Calculated properties

Formula & Symmetry & System & Theory & Formation energy [eV] \\
\hline
PdNiTe & Pnma & neutral nickel monovacancy, Ni-rich & DFT (r2SCAN) & -0.06 \\
chalcopyrite lithium aluminum telluride & - & neutral aluminum monovacancy, Al-rich & DFT (r2SCAN) & 3.80 \\
NbTa$_{3}$C$_{4}$ & Cmmm & neutral carbon monovacancy, C-rich & DFT (r2SCAN) & 0.40 \\
Hf4BN2 & C2/m & neutral N vacancy, N-rich & DFT (r2SCAN) & 4.23 \\
NbMnO$_{4}$ & P-1 & neutral oxygen monovacancy, O-rich & DFT (r2SCAN) & 3.53 \\
CuMgInTe3 & C2221 & neutral Te vacancy, Te-rich & hybrid DFT (HSE06) & 2.12 \\
AgZn2BO4 & I-42m & neutral O vacancy, O-rich & hybrid DFT (HSE06) & 3.49 \\
Hf12TiN7 & R-3 & neutral N vacancy, N-rich & DFT (r2SCAN) & 3.60 \\
Cd$_{2}$SeS & P3m1 & neutral cadmium monovacancy, Cd-rich & r2SCAN+rVV10 & 3.81 \\
MnAl4 & I4/m & neutral Mn vacancy, Mn-rich & DFT (r2SCAN) & 1.88 \\
Ta$_{5}$HfC$_{6}$ & C2/m & neutral carbon monovacancy, C-rich & DFT (r2SCAN) & 0.70 \\
Zn2NiTeO6 & C2/c & neutral O vacancy, O-rich & r2SCAN+U & 2.67 \\
Zn$_{2}$TeSe & R3m & neutral zinc monovacancy, Zn-rich & DFT (r2SCAN) & 2.43 \\
Ag$_{6}$GeO$_{8}$S & I4$_{1}$/amd & neutral silver monovacancy, Ag-rich & DFT (r2SCAN) & 0.80 \\
Ge4SeS3 & P-1 & neutral S vacancy, S-rich & DFT (r2SCAN) & 2.40 \\
Cd$_{2}$Ca & Imma & neutral calcium monovacancy, Ca-rich & DFT (r2SCAN) & 2.28 \\